We ran DFT-r2SCAN on SnMgTb (space group I4/mmm, No. 139) and found that its plasma frequency ωp is 3.11 eV, its root mean square (RMS) electron velocity on the Fermi surface is 5.16 ×10⁵ m/s, its product of electrical resistivity ρ and carrier mean free path λ is 27.6 ×10⁻¹⁶ Ω m², its ħω_p,min is 2.13 eV, its Drude plasma energy (maximum over directions) is 3.50 eV and its ρλ product along the best axis is 22.2 ×10⁻¹⁶ Ω m².
We ran DFT-r2SCAN on Al₅CuLa (space group P4/mmm, No. 123) and found that its plasma frequency ωp is 5.23 eV, its root mean square (RMS) electron velocity on the Fermi surface is 7.83 ×10⁵ m/s, its product of electrical resistivity ρ and carrier mean free path λ is 15.6 ×10⁻¹⁶ Ω m², its ħω_p,min is 4.31 eV, its Drude plasma energy (maximum over directions) is 5.63 eV and its ρλ product along the best axis is 14.0 ×10⁻¹⁶ Ω m².
When CuFeLa₂N (space group P4/mmm, No. 123) is calculated with DFT-r2SCAN, the plasma frequency ωp is 3.12 eV, the root mean square (RMS) electron velocity on the Fermi surface is 3.22 ×10⁵ m/s, the product of electrical resistivity ρ and carrier mean free path λ is 18.2 ×10⁻¹⁶ Ω m², the ħω_p,min is 3.11 eV, the Drude plasma energy (maximum over directions) is 3.13 eV and the ρλ product along the best axis is 17.2 ×10⁻¹⁶ Ω m².
When La₆GeSb₂S₃ (space group C2/m, No. 12) is calculated with r²SCAN+rVV10, the plasma frequency ωp is 3.20 eV, the root mean square (RMS) electron velocity on the Fermi surface is 5.66 ×10⁵ m/s, the product of electrical resistivity ρ and carrier mean free path λ is 28.2 ×10⁻¹⁶ Ω m², the ħω_p,min is 3.13 eV, the Drude plasma energy (maximum over directions) is 3.29 eV and the ρλ product along the best axis is 27.3 ×10⁻¹⁶ Ω m².
When Rh₃Nb₂Mg (space group P4/mmm, No. 123) is calculated with DFT-r2SCAN, the plasma frequency ωp is 5.57 eV, the root mean square (RMS) electron velocity on the Fermi surface is 4.74 ×10⁵ m/s, the product of electrical resistivity ρ and carrier mean free path λ is 8.32 ×10⁻¹⁶ Ω m², the ħω_p,min is 4.95 eV, the Drude plasma energy (maximum over directions) is 5.86 eV and the ρλ product along the best axis is 7.37 ×10⁻¹⁶ Ω m².
When SnAg₂Sb (space group C2/m, No. 12) is calculated with DFT-r2SCAN, the plasma frequency ωp is 5.82 eV, the root mean square (RMS) electron velocity on the Fermi surface is 9.87 ×10⁵ m/s, the product of electrical resistivity ρ and carrier mean free path λ is 15.1 ×10⁻¹⁶ Ω m², the ħω_p,min is 4.69 eV, the Drude plasma energy (maximum over directions) is 7.04 eV and the ρλ product along the best axis is 10.6 ×10⁻¹⁶ Ω m².
When ZnAgPd₆ (space group P4/mmm, No. 123) is calculated with DFT-r2SCAN, the plasma frequency ωp is 6.05 eV, the root mean square (RMS) electron velocity on the Fermi surface is 4.41 ×10⁵ m/s, the product of electrical resistivity ρ and carrier mean free path λ is 7.48 ×10⁻¹⁶ Ω m², the ħω_p,min is 5.99 eV, the Drude plasma energy (maximum over directions) is 6.17 eV and the ρλ product along the best axis is 7.38 ×10⁻¹⁶ Ω m².
We ran r²SCAN+rVV10 on BaSrBi4 (space group Pm) and found that its plasma frequency ωp is 1.63 eV, its root mean square (RMS) electron velocity on the Fermi surface is 4.64 ×10⁵ m/s, its product of electrical resistivity ρ and carrier mean free path λ is 94.4 ×10⁻¹⁶ Ω m², its ħω_p,min is 0.93 eV, its Drude plasma energy (maximum over directions) is 2.16 eV and its ρλ product along the best axis is 59.1 ×10⁻¹⁶ Ω m².
We ran DFT-r2SCAN on ZrCoAu (space group Cmcm) and found that its plasma frequency ωp is 2.81 eV, its root mean square (RMS) electron velocity on the Fermi surface is 3.40 ×10⁵ m/s, its product of electrical resistivity ρ and carrier mean free path λ is 23.8 ×10⁻¹⁶ Ω m², its ħω_p,min is 1.75 eV, its Drude plasma energy (maximum over directions) is 3.83 eV and its ρλ product along the best axis is 14.0 ×10⁻¹⁶ Ω m².
We ran DFT-r2SCAN on Fe₃VNb₂ (space group R3̄m, No. 166) and found that its plasma frequency ωp is 2.41 eV, its root mean square (RMS) electron velocity on the Fermi surface is 2.28 ×10⁵ m/s, its product of electrical resistivity ρ and carrier mean free path λ is 21.3 ×10⁻¹⁶ Ω m², its ħω_p,min is 1.74 eV, its Drude plasma energy (maximum over directions) is 2.68 eV and its ρλ product along the best axis is 18.1 ×10⁻¹⁶ Ω m².
We ran DFT-r2SCAN on GaFeTi₂ (space group P4/mmm, No. 123) and found that its plasma frequency ωp is 2.94 eV, its root mean square (RMS) electron velocity on the Fermi surface is 3.31 ×10⁵ m/s, its product of electrical resistivity ρ and carrier mean free path λ is 20.1 ×10⁻¹⁶ Ω m², its ħω_p,min is 1.88 eV, its Drude plasma energy (maximum over directions) is 3.35 eV and its ρλ product along the best axis is 15.7 ×10⁻¹⁶ Ω m².
We ran DFT-r2SCAN on Co₄ZrSc (space group F4̄3m, No. 216) and found that its plasma frequency ωp is 3.53 eV, its root mean square (RMS) electron velocity on the Fermi surface is 2.86 ×10⁵ m/s, its product of electrical resistivity ρ and carrier mean free path λ is 12.7 ×10⁻¹⁶ Ω m² and its degree of transport spin polarisation is 38 %.
We ran DFT-r2SCAN on Pt₄RhRu (space group P4/mmm, No. 123) and found that its plasma frequency ωp is 6.09 eV, its root mean square (RMS) electron velocity on the Fermi surface is 4.46 ×10⁵ m/s, its product of electrical resistivity ρ and carrier mean free path λ is 6.66 ×10⁻¹⁶ Ω m², its ħω_p,min is 4.26 eV, its Drude plasma energy (maximum over directions) is 6.82 eV and its ρλ product along the best axis is 5.18 ×10⁻¹⁶ Ω m².
We ran DFT-r2SCAN on Zn₂Ir (space group P4/mmm, No. 123) and found that its plasma frequency ωp is 6.57 eV, its root mean square (RMS) electron velocity on the Fermi surface is 9.53 ×10⁵ m/s, its product of electrical resistivity ρ and carrier mean free path λ is 11.2 ×10⁻¹⁶ Ω m², its ħω_p,min is 5.22 eV, its Drude plasma energy (maximum over directions) is 7.15 eV and its ρλ product along the best axis is 9.68 ×10⁻¹⁶ Ω m².
When Eu₂P₃O₁₀ (space group Cm, No. 8) is calculated with DFT-r2SCAN, the plasma frequency ωp is 0.09 eV, the root mean square (RMS) electron velocity on the Fermi surface is 0.06 ×10⁵ m/s, the product of electrical resistivity ρ and carrier mean free path λ is 359 ×10⁻¹⁶ Ω m², the ħω_p,min is 0.05 eV, the Drude plasma energy (maximum over directions) is 0.12 eV and the ρλ product along the best axis is 230 ×10⁻¹⁶ Ω m².
When Sn₆PtSb (space group C2/m, No. 12) is calculated with DFT-r2SCAN, the plasma frequency ωp is 3.16 eV, the root mean square (RMS) electron velocity on the Fermi surface is 5.54 ×10⁵ m/s, the product of electrical resistivity ρ and carrier mean free path λ is 29.3 ×10⁻¹⁶ Ω m², the ħω_p,min is 3.00 eV, the Drude plasma energy (maximum over directions) is 3.33 eV and the ρλ product along the best axis is 26.6 ×10⁻¹⁶ Ω m².